Simulation summary

ZnInGaSe4 (I-4, No. 82), (001) facet, outermost layer a half layer of In, subsurface 2 Se, from the bulk band edges by r2SCAN+rVV10 => E_vac − E_VBM 5.72 eV
LiBeAs (P4/nmm, No. 129), (100) facet, outermost layer LiBeAs, subsurface LiBeAs, from the bulk band edges by r²SCAN => E_vac − E_VBM 4.44 eV
CuCd2GaSe4 (I-42m), (101) surface, ending in half a plane of Cu over Se, from the bulk band edges by HSE06 => E_vac − E_VBM 5.84 eV
barium manganese carbonate (R-3, No. 148), (10-14) facet, outermost layer O, subsurface O and O, from the bulk band edges by HSE06 => E_vac − E_VBM 5.94 eV
Cu2InBSe4 (I-4, No. 82), (102) facet, outermost layer a half layer of Se, subsurface Se and Cu2InBSe2, from the bulk band edges by r²SCAN => E_vac − E_VBM 5.20 eV
Y6RuI10 (P-1, No. 2), (001) facet, outermost layer I, subsurface I and I, from the bulk band edges by HSE06 => E_vac − E_VBM 4.31 eV
CoPO3F·3H2O (P-1, No. 2), (101) facet, outermost layer 2 H (out of OH2), subsurface O, FH, O (out of OH2) and OH, from the bulk band edges by r2SCAN+U+rVV10 => E_vac − E_VBM 6.24 eV
Zn2SnSiAs4 (I-42m), (110) surface, ending in half a plane of Zn over As, from the bulk band edges by r²SCAN => E_vac − E_VBM 4.73 eV
LaCuMgS3 (P2_1/m, No. 11), (101) facet, outermost layer S, subsurface Mg, from the bulk band edges by r²SCAN => E_vac − E_VBM 5.20 eV
NaSm3SiS7 (P6_3, No. 173), (10-10) facet, outermost layer S, subsurface S and Sm, from the bulk band edges by r²SCAN (remark: 4f levels left out) => E_vac − E_VBM 6.14 eV
Y3Cu3Sb4 (I-43d, No. 220), (211) facet, outermost layer Sb, subsurface Y, from the bulk band edges by r²SCAN => E_vac − E_VBM 4.14 eV
Zr3Pd4Bi2Sb2 (I-42m), (001) surface, ending in half a plane of ZrBi2 over 2 Pd, from the bulk band edges by HSE06 => E_vac − E_VBM 4.33 eV